Calculated properties

amorphous indium-gallium oxide (2:1 In:Ga), O atom (bonded to 2 In and 1 Ga; 3.97 Å from the defect) at an O vacancy holding one H (charge +1; as H on metal; the missing O was bonded to 4 In; nearest metals In at 2.1 Å, In at 2.1 Å, In at 2.4 Å, In at 2.5 Å and Ga at 3.4 Å) by r2SCAN (remark: not checked against measurements; a learned potential made the glass; without the cell's charged background, about 0.2 eV higher per unit of positive charge; with the core hole its sign may differ) -> initial-state O 1s binding-energy shift (relative to its element's mean in the defect-free film) -0.46 eV, initial-state O 1s binding-energy shift (relative to the same atom without the defect) 0.19 eV
4-atom Nb cluster on bare Ta-terminated θ-TaN(0001), not reacted with the substrate by r²SCAN+rVV10 (remark: this method missed its lab check; the slab's magnetism may be an artefact) -> energy of the heaped or upright form less the flat-lying form 1.31 eV
SnO2 in non-crystalline form, one N2 molecule by r²SCAN on r²SCAN+rVV10 geometries (remark: not checked against measurements; a learned potential made the glass; for the intact gas, which may also react with the glass) -> solution energy at the lowest site (from the free gas, negative if bound, median over 5 cells) 1.88 eV
splitting of surface-bound SiHBr3 into surface-bound SiBr3 and one hydrogen adatom on the molybdenum/silicon-terminated (110) face of tetragonal MoSi2 by harmonic transition-state theory on r²SCAN+rVV10//rev-vdW-DF2 (remark: the same calculation in rev-vdW-DF2 missed its lab check on barriers; it probably has a faster way to split; the saddle is mainly another motion than the bond's breaking) -> log10 of the forward rate constant in s⁻¹ (200 °C) 10.2, log10 of the forward rate constant in s⁻¹ (300 °C) 10.5, log10 of the forward rate constant in s⁻¹ (400 °C) 10.8, log10 of the backward rate constant in s⁻¹ (300 °C, per site at unit coverages) 9.7, log10 of the reaction probability per collision from the gas (300 °C) 0.0
amorphous indium-gallium oxide (1:2 In:Ga), O atom (of a hydroxyl; neighbours In at 2.16 Å (which has 6 O), In at 2.20 Å (5 O), Ga at 2.26 Å (6 O); H at 0.989 Å; 0.99 Å from the defect) at interstitial H (charge +1; as a hydroxyl; nearest metals Ga at 2.3 Å, In at 2.5 Å, In at 2.5 Å, Ga at 2.7 Å and Ga at 2.9 Å), broadening of 1 eV, energy axis shifted so the ZnO peak matches experiment by r²SCAN with half a core hole (remark: not checked against measurements; a learned potential made the glass) -> peak cross-section of the O K-edge absorption (1st of 2 peaks) 0.62 Mb, peak cross-section of the O K-edge absorption (2nd of 2 peaks) 1.42 Mb
CH3CCH3* → CH3CCH2* + H* on the Ni/Si-terminated NiSi(010) surface (lattice parameters b < a < c) by rev-vdW-DF2 (remark: the barrier may be too low, as DFT didn't follow the whole path) -> C-H distance in the transition state (breaking bond) 1.80 Å, magnitude of the transition state's imaginary frequency (rigid slab) 273 cm-1, net Bader charge on the adsorbate in the transition state -1.36 e, zero-point correction to the forward barrier -0.15 eV
the reaction SiI4* → SiI3* + I* on Si/Ti-terminated Ti5Si3(0001) by rev-vdW-DF2 (remark: not checked against measurements; the program warned about an electronic state) -> reaction energy (each species adsorbed separately) -3.53 eV
amorphous gallium-zinc oxide (2:1 Ga:Zn), Zn atom (bonded to 4 O at 1.91 to 2.01 Å), non-defective cell, melt-quench realization 6 by r2SCAN (remark: such values missed their lab check; a learned potential made the glass) -> quadrupole coupling C_Q of ⁶⁷Zn -13.0 MHz, field-gradient asymmetry η 0.86
gaseous AsH(NEt2)2⁺, doublet, cation of: bis(diethylamino)arsine by ωB97X-D3(BJ) -> Hirshfeld charge on the As atom 0.38 e, Hirshfeld charge on the lone H on the central As 0.01 e, least positive Hirshfeld charge on one diethylamido ligand 0.12 e, most positive Hirshfeld charge on one diethylamido ligand 0.48 e, Hirshfeld spin population on the As atom 0.09, Hirshfeld spin population on the lone H on the central As 0.03
Cd-substituted BAs (F-43m, B-site dopant fraction 6.25%, dopant concentration 2.3×10²¹ cm⁻³), neutral dopants arranged periodically, fixed undoped r2SCAN cell, without spin-orbit interaction by LAK on r²SCAN geometries (remark: not checked against measurements; its carriers are neither clearly free nor bound; the valence band edge is ill-defined) -> computed mean energy of the impurity band in the gap (above the valence band edge) 0.05 eV, computed bottom of the impurity band in the gap (above the valence band edge) -0.37 eV, computed top of the impurity band in the gap (above the valence band edge) 0.62 eV, filling of the impurity band in the gap 59 %, share on Cd of the impurity band in the gap 14 %, share on Cd's neighbors of the impurity band in the gap 32 %
amorphous In-Ga-Zn oxide (In:Ga:Zn = 2:3:1), O atom (bonded to 1 In, 2 Ga and 1 Zn at 1.94 to 2.24 Å), defect-free, quenched sample 5 by HSE06 on r²SCAN geometries (remark: such values missed their lab check; a learned potential made the glass) -> quadrupole coupling C_Q of ¹⁷O -1.05 MHz
interstitial H near the Si3N4/Al0.25Ga0.75N interfaces on both polar faces, 5.7 Å into the amorphous Si3N4 from interface 2, the N face, (000-1), of Al0.25Ga0.75N against Si3N4, bonded to 1 N at charge +1, bonded to 1 Si at charge -1, Fermi level at the VBM of Al0.25Ga0.75N, against H2 molecules by HSE06 (remark: one site in one model; the defect moves or rebonds away from this site; its depth differs with its charge; not checked against measurements) -> formation energy (charge -1) 3.00 eV
SiH3Br/ScSi(010) (Sc/Si-terminated, axis convention c < a < b) by RPBE//rev-vdW-DF2 (remark: the same calculation in rev-vdW-DF2 missed its lab check; some starts fell apart, so it may be short-lived) -> adsorption energy (negative if bound) -0.94 eV, formation energy (against SiH4(g), HBr(g) and H2(g)) -1.62 eV
monoclinic HfO2(010) sandwiched between TiN(001) electrodes with an excess of 7.5 O atoms/nm², added N atom (bonded to 1 N at 1.40 Å and 3 Ti at 2.04 to 2.16 Å; in the electrode's outer plane) at interstitial N (in the electrode's outer plane) in a stack by PBEsol ΔSCF on r²SCAN geometries (remark: atoms' shifts narrowly missed their lab check; one small model of the interface; includes a wider rearrangement of the stack) -> core-level N 1s binding energy (from the Fermi level, calibrated to one measured line) 397.59 eV, core-level N 1s binding-energy shift (relative to the mean line inside the electrode without the defect) 0.30 eV, initial-state part of the N 1s shift (relative to the mean line inside the electrode without the defect) 0.04 eV, final-state (screening) part of the N 1s shift (relative to the mean line inside the electrode without the defect) 0.26 eV
C dangling bond (backed by three C, a C on a Si site of the top layer) with Al in place of the C near the interface of SiO2 on the polar faces of 4H-SiC (model 4), at a depth of 1.1 Å in 4H-SiC, measured from interface 1 between its Si face (0001) and SiO2 by HSE06 (remark: one site in one model; a hybrid's energy for a metal is a doubtful reference; not checked against measurements) -> passivation reaction energy (negative if exothermic) exchanging atoms with fcc Al and graphite (Fermi level at mid-gap of 4H-SiC) -3.34 eV
Si0.5Ge0.5(100) (2×1), H-capped on every dimer atom, with 0.8 nm⁻² of extra O added, recoil ejection of SiO from the surface, outward-normal kick to the whole SiO group incl. shared ligands, 3 Si-Ge and 1 O-Si bonds to the surface, Si 2.83 Å below the highest atom, 1.22 nm² cell, 0 K, one trajectory, 10.31 eV recoil by r²SCAN molecular dynamics -> largest displacement in the slab (as the SiO comes clear) 1.69 Å
reaction Ru(EtCp)(dmpd)* → Ru(dmpd)* + (EtCp)* on Ru(0001) precovered with 7.5 NH per nm², 1.59 nm² cell, dmpd: 2,4-dimethylpentadienyl by r²SCAN+rVV10//rev-vdW-DF2 (remark: the same calculation in rev-vdW-DF2 missed its lab check on clean surfaces' barriers; the layer has a lower arrangement that the search missed; DFT didn't follow the whole path; it binds differently on the clean surface; the clean surface's value is doubtful) -> energy of the transition state less that on the clean surface, both relative to the gas 1.66 eV
In diffusion in the Cu bulk by PBEsol (remark: the same calculation in r2SCAN missed its lab check) -> energy of the substitutional In above the most stable state of In there 0.00 eV, energy of the pair of substitutional In and a vacancy on Cu sites above the most stable state of In there 0.96 eV
dangling bond on an In atom bonded to two As and one O, close to the interface of In-terminated InAs(001) with HfO2, 0.3 Å into the InAs from interface 1, the upper cation-terminated (001) face of InAs against HfO2, total charge 0, reaction: In• + H2 → In-H + H by HSE06 (remark: one path at one site in one model; not checked against measurements) -> reaction energy from separated reactants to separated products 1.95 eV
amorphous In-Ga-Zn-O (In:Ga:Zn = 1:4:1), O atom (bonded to 1 In, 1 Ga and 1 Zn; 2.78 Å from the defect) at interstitial H (charge -1; as H on metal; nearest metals Ga at 1.8 Å, In at 1.9 Å, Ga at 2.8 Å, Ga at 3.0 Å and Zn at 3.2 Å) by r2SCAN (remark: not checked against measurements; a learned potential made the glass; usually not the lowest form at this charge; without the cell's charged background, about 0.2 eV higher per unit of positive charge; with the core hole its sign may differ) -> initial-state O 1s binding-energy shift (relative to its element's mean in the defect-free film) -0.34 eV, initial-state O 1s binding-energy shift (relative to the same atom without the defect) 0.08 eV
fluorine-terminated m-HfO2(-111) with a F surface density of 18.3 nm⁻², etch step *HfF4 + HF(g) → *HfF4-F + H (on 1 O) (HF splitting its H-F bond), initial first coordination shell of one Hf: O at 1.96, 1.98, 2.22 Å and F at 2.01, 2.05, 2.14, 2.34 Å, in-plane cell area 1.31 nm² by HSE06-D3(BJ)//r²SCAN+rVV10 (remark: not checked against measurements; an adsorbed atom ends beneath the surface; other bonds change too; the surface is metastable, as it has a lower form) -> energy of the same dissociation (from the separated reactants to its lowest product found, which may be bonded otherwise than in the equation) -0.08 eV
alpha-quartz silicon dioxide (space group P3221), Zr_{Si}–H_{i} center, most stable geometry for each charge state by HSE06 (remark: not checked against measurements) -> lowest principal value of the elastic dipole (positive if it expands the crystal) (charge -1, Fermi level at the valence band top) 1.8 eV, middle principal value of the elastic dipole (positive if it expands the crystal) (charge -1, Fermi level at the valence band top) 6.0 eV, highest principal value of the elastic dipole (positive if it expands the crystal) (charge -1, Fermi level at the valence band top) 10.1 eV
zero-bias junction of FE ZrO2(001) (Pca2_1) with Ti-terminated TiN(111) on both sides, 8 cation planes thick, rock-salt TiN strained to fit the film, abrupt single-domain model, polarization counted from cubic fluorite, with 1/2 H added for each outermost cation at its top interface, polarized away from the top interface, planes counted from the interface that the polarization points away from by r²SCAN+rVV10 (remark: not checked against measurements) -> density of states at the Fermi level in cation plane 7 0.12 per eV per cation, density of states at the Fermi level in cation plane 8 0.34 per eV per cation
an O vacancy with added H near the interface of amorphous HfO2 on amorphous SiO2, 2.7 Å into the amorphous HfO2 from interface 1 by r2SCAN (remark: one site in one model; the glass itself may hold the carrier; includes a wider rearrangement of the stack; the same calculation in HSE06 missed its lab check) -> transition level above valence band of amorphous HfO2 (+1/-1) 3.91 eV